Simulation summary

Q: What does DD-PBE0 on HSE06 geometries give for a vacancy of N in wurtzite GaN in P63mc (charge 0, spin 1/2, about Cs symmetry, nucleus: Ga with 3 N at 1.94 to 2.00 Å, 2.96 Å from the atom with the most spin) (remark: the isotropic part lacks core polarization)?
A: The Fermi contact term for ⁶⁹Ga is 661 MHz and the ⁶⁹Ga anisotropic hyperfine parameter b (A∥ = a + 2b) is 28.0 MHz.